DFT results

Q: What does r2SCAN+rVV10 give for antipolar orthorhombic (Pbca) Hf0.5Zr0.5O2 with Se on 6.25% of the anion sites (stress-free, one quasi-random Hf16Zr16O60Se4 cell) (remark: the antipolar phase is strongly distorted)?
A: The effective number of nearest neighbors of Se is 4.1 and the average bond distance of Se to its bonded neighbors is 2.676 Å.